With r2SCAN+SOC, we obtain for Pt4Rh4V [I4/mmm] a calculated bandgap energy of 0.00 eV. With r2SCAN+SOC, we obtain for a substitutional Be impurity in Bi-I (sublattice concentration 1/32) a near-Fermi-level density of states (DOS, window half-width ≈ 0.4 eV) of 0.257 states/eV per atom. Calculations on a neutral Ga-on-Al antisite (site 1 of 3) in Al5Ga [P-3m1] (Ga-rich environment, 24 atoms per supercell) with DFT (PBEsol) yield a formation enthalpy of 0.10 eV. Calculations on a (10-10) film of La2Ir (about 11 Å thick) with DFT (PBEsol) yield an a-axis length of 4.203 Å, a unit-cell edge length b of 6.537 Å, a mean nearest-neighbour (NN) spacing of 2.765 Å and a distance between the outermost atomic planes of 9.116 Å. With HSE06 hybrid DFT, we obtain for the Ni5V (100) surface [Cmmm] (t_film = 5.2 Å) a WF of 4.58 eV. With HSE06 hybrid DFT, we obtain for BaScCuSe3 [P21/m] a cell volume per atom of 25.1 Å3/atom. Calculations on the Au3Pd4Ti4 (101) surface [I4/mmm] (t_film = 9.9 Å) with r2SCAN+SOC yield a near-Fermi-level density of states (DOS, window half-width ≈ 0.2 eV) of 0.916 states/eV per atom. With HSE06 hybrid DFT, we obtain for TaNbB2 [P4/mmm] a cell volume per atom of 12.0 Å3/atom. Calculations on the neutral Si self-interstitial in Ni2CoHf2Si4 [P3m1] (cell size N_atoms = 36) with MS0 yield a near-Fermi-level density of states (DOS, window half-width ≈ 0.4 eV) of 0.427 states/eV per atom. Calculations on the ZnNaKSe2 (001) surface [C2/c] (t_film = 5.4 Å) with r2SCAN meta-GGA yield a calculated min. direct gap of 2.505 eV. With r2SCAN+rVV10, we obtain for a neutral O interstitial in Fr2CuF6 [Fm-3m] (36-atom cell) a degree of spin polarisation around EF of 99.52 %, a net spin magnetization integrated over the cell of 2 μ_B and a largest atomic spin magnetic moment of 2.210 μ_B. With HSE06 hybrid DFT, we obtain for the Pd4Cr (110) surface [I4/m] (t_film = 4.3 Å) (remark: not the ground state) a magnetization M of 0.82 μB/atom.